Crystal & Space group & Case & Theory & Computed E$_{g}$ [eV] \\
\hline
Zr$_{2}$HfCN$_{2}$ & #44 & under +5.4% shear between [010] and [100] & PBEsol & 0.0 \\
AlGa$_{2}$SbAs$_{2}$ & #8 & (001) in-plane biaxial strain of +1% & HSE06@PBE & 1.2 \\
SiCO$_{4}$ & #3 & (010) in-plane biaxial strain of -2.4% & RPBE & 6.9 \\
SnSSe & - & isolated sheet, +2% in-plane biaxial strain & revPBE & 1.0 \\